Simulation summary

pristine (001) facet of monoclinic-phase HfO<sub>2</sub>, ordered monolayer of the thiol C6HF5S (R-SH → RS* + H*, R = pentafluorophenyl, H* on a surface anion), coverage 3.79 molecules nm⁻², 2 per surface cell by BEEF-vdW on rev-vdW-DF2 geometries (remark: not checked against measurements; the surface may rebuild to a lower form) => average reaction energy per adsorbate (uncoated surface and gas as reference, negative = favourable) -1.17 eV
otherwise clean AlAs(110), reaction SiH3* → SiH2* + H* (decomposition of an adsorbed fragment; the group's H moves to a surface Al atom that is two bonds from its site, and its Si atom bonds to a surface As atom that is three or more bonds from its site) at two bonded surface atoms (Al-SiH3 and As-H), 1.36 nm² cell by HSE06-D3(BJ)//r2SCAN+rVV10 (remark: its k-points omit Γ, so the gap may be too wide) => calculated thin-slab E<sub>g</sub> including surface states prior to reaction 2.28 eV, pre-reaction HOMO level of the slab relative to E<sub>vac</sub> -6.13 eV, slab ε<sub>LUMO</sub> referenced to the vacuum level (before reaction) -3.86 eV, calculated band gap of the thin slab at the transition state (surface states included) 2.24 eV, calculated HOMO–LUMO gap of the thin slab with adsorbed reaction products (including surface states) 2.25 eV